According to PBEsol, As3InW in R-3c, #167 has a ΔH_f of 0.2 eV/atom.

According to PBEsol, B8MoTiZr2 in Pmmm, #47 has a ΔH_f of -0.9 eV/atom.

According to PET-OMAD-S+D3(BJ) (machine-learned potential), InPS2Te2 in C2, #5 (remark: doubtful: it relaxed to a cell whose proportions differ from the given one's by over 8%) has a ΔH_f of -0.1 eV/atom.

According to MACE-MPA-0 (machine-learned potential), Al2In3Sb5 in Imm2, #44 has a ΔH_f of -0.1 eV/atom.

According to PET-OMat-S (machine-learned potential), NiPdSi in F-43m, #216 has a ΔH_f of -0.2 eV/atom.

At the r2SCAN level, BC2V in P3m1, #156 shows a ΔH_f of 0.4 eV/atom.

At the MACE-MPA-0 (machine-learned potential) level, B2 lithium auride shows a ΔH_f of -0.5 eV/atom.

At the LAK level, NiRuSi4 in P4/mmm, #123 shows a ΔH_f of -0.2 eV/atom.